Computed values

Calculations on the S_O-V_Zn complex in wurtzite ZnO in P63mc, #186 (charge -1, spin 1/2, about Cs symmetry, nucleus: O with 3 Zn at 1.89 to 1.90 Å, 3.01 Å from the atom with the most spin, mean of 2 alike) with HSE06 (remark: this charge is never the stable one) yield a net p-electron spin within the atom's projector augmented-wave sphere of 0.076 electrons.

With r2SCAN, we obtain for the Re_Sc defect in cubic Sc2O3 in Ia-3, #206 (8a site, CN = 6 (O), d_avg = 2.12 Å) a Bader charge on Re for defect charge state q = +4 of 3.14 e, a Bader charge on Re for defect charge state q = +3 of 2.88 e, a Bader charge on Re for defect charge state q = +2 of 2.58 e, a Bader charge on Re for defect charge state q = +1 of 2.24 e, a Bader charge on Re for defect charge state q = 0 of 1.79 e and a Bader charge on Re for defect charge state q = -1 of 1.39 e.

Calculations on the Cl_Te defect in zinc-blende CdTe in F-43m, #216 with r2SCAN+rVV10 yield a Bader charge on Cl for defect charge state q = +1 of -0.68 e.

With r2SCAN ΔSCF, we obtain for Hf on Ge's site next to a vacancy of O in alpha-quartz GeO2 in P3121 (charge +2, atom: O with 1 Ge at 1.74 Å and 1 Hf at 1.97 Å, 1.9 Å from the defect) (remark: such values missed their lab check) an O 1s XPS chemical shift relative to the defect-free host of 0.24 eV, an initial-state contribution to the O 1s core-level shift relative to the perfect crystal of 0.43 eV and a ΔEB(O 1s) due to final-state effects (vs. the pristine host) of -0.19 eV.

With r2SCAN+rVV10//rev-vdW-DF2, we obtain for the cyclic adsorbate cyclo[C(CH2)CHCHCHCH] on an Ir(100) slab (remark: the same calculation in rev-vdW-DF2 missed its lab check) an adsorbate binding energy (negative = attractive) of -4.88 eV and a formation energy relative to CH4(g) and H2(g) of 3.96 eV.

With transition-state theory on rev-vdW-DF2 with r2SCAN+rVV10's prefactor, we obtain for a single Bi_ad on clean Al2O3(0001) (α phase) (remark: the same calculation in r2SCAN+rVV10 missed its lab check on barriers) a per-path rate constant for hopping in the lowest-barrier direction at 25 °C of 420000 s⁻¹, a per-path rate constant for hopping in the lowest-barrier direction at 100 °C of 8.1e+06 s⁻¹, a per-path rate constant for hopping in the lowest-barrier direction at 250 °C of 2.4e+08 s⁻¹ and a per-path rate constant for hopping in the lowest-barrier direction at 400 °C of 1.6e+09 s⁻¹.

Calculations on a single interstitial Mo atom in a-Ta3N5 (q = +2 e, Fermi level in mid-gap, arithmetic mean over the global-minimum sites of the cells) with PBEsol on r2SCAN geometries (remark: not checked against measurements; a learned potential made the glass) yield a solution energy with bulk molybdenum as the reference state of -1.85 eV and a solution energy relative to a free Mo atom of -8.97 eV.

Calculations on a freestanding nanowire (growth direction [100], diameter 1.01 nm) of TaC in Fm-3m, #225 (32 atoms/cell, cell formula Ta16C16, 300 K, I ∥ wire axis) with RPBE on rescaled r2SCAN geometries (remark: not checked against measurements) yield a ballistic conductance at E − EF = -0.2 eV of 8.77 G₀, a ballistic conductance at E − EF = -0.1 eV of 9.47 G₀, a ballistic conductance at E − EF = +0.1 eV of 9.98 G₀ and a ballistic conductance at E − EF = +0.2 eV of 9.59 G₀.